Simulation summary

Task: estimate the PBEsol result for the band of the antisymmetric N-C stretch of CH3 bonded to N (mixed with the rock of CH3 bonded to N; 3 modes per cell) at the reacting site before the step O-Mo(NMe2)3* → O-MoH(NMe2)2* + MeN=CH2 (earlier: Mo(NMe2)4 binds at O-H and loses NMe2 as HNMe2) on SiO2(101) (α-cristobalite, 4.9 single silanols/nm²) (1.6 nm² cell).
Answer: mean length of the stretching bonds 1.456 Å